With rev-vdW-DF2 with spin-orbit coupling, we obtain for a vdW heterojunction of 1L MgBr2 on 1L SnSe2 with antiparallel AbC-BaC stacking order (anion positions in capital letters, lowest plane first, strained to remove the lattice mismatch) (remark: not checked against measurements) a valence band maximum relative to the vacuum above (at Γ) of -5.954 eV, a share of the valence band maximum on layer 1 from the bottom of 100 %, a share of the valence band maximum on layer 2 from the bottom of 0.00 %, a conduction band minimum relative to the vacuum above (at M) of -5.323 eV, a share of the conduction band minimum on layer 1 from the bottom of 99 % and a share of the conduction band minimum on layer 2 from the bottom of 1 %.